Calculated properties

ikunolite (Bi4S3) (R-3m) by r2SCAN+rVV10 → reflectance (450 nm) 51 %, reflectance (550 nm) 41 %, reflectance (633 nm) 39 %, reflectance (650 nm) 39 %
OsBrCl4 (P-1, no. 2) by r2SCAN+rVV10 → electrons per atom (filled shells, Os 5d) 5.9, band centre from the valence band top (filled shells, Os 5d) -3.72 eV, electrons per atom (filled shells, Br 4p) 5.1, band centre from the valence band top (filled shells, Br 4p) -2.22 eV, electrons per atom (filled shells, Cl 3p) 5.3, band centre from the valence band top (filled shells, Cl 3p) -2.63 eV